{"compound": "cubic CdZn₃Se₄", "space_group": "P4̄3m", "system": "substitutional Li on the Cd site", "method": "r2SCAN, against HSE06's band edges", "energy of the defect's acceptor level (E_VBM = 0) [eV]": 0.16, "deepest defect energy level (above the VBM or below the CBM, whichever is closer) [eV]": 0.16}
{"compound": "cubic La₃TlO", "space_group": "Pm3̄m", "method": "r2SCAN+rVV10", "cell volume per atom [A^3/atom]": 25.9}